First-principles data

compound & symmetry & case & theory & remark & result \\
\hline
hydroxylated monoclinic HfO2(-111), with 2.3 terminal OH and 2.3 bridging OH per nm² & - & surface Hf atom (bonded to 6 O, and to O of the adsorbate; 1.6 Å below the adsorbate-free surface's top heavy atom; one of 2 alike) beside the adsorbed product of the step O-H* + VO(OiPr)3 → O-VO(OiPr)2* + iPrOH, coverage 0.76 per nm² & r2SCAN on r2SCAN+rVV10 geometries & the product may have lower forms & Bader effective charge of hafnium in the ground state 2.68 e; net Bader charge of the core-ionized hafnium atom, core-hole charge included 2.83 e \\
HfZrO$_4$ & #7 & vacancy on the oxygen sublattice paired with tantalum incorporated on the hafnium sublattice, polar orthorhombic phase, Hf and Zr in alternate (001) planes, charge +1, on the O site with 2 Hf at 2.13 to 2.25 Å and 2 Zr at 2.13 to 2.26 Å, atom: Hf with 6 O at 2.01 to 2.23 Å, 2.3 Å from the defect & r2SCAN & - & ground-state partial charge on hafnium from Bader analysis 2.58 e; defect-induced change in the Bader charge on hafnium -0.08 e \\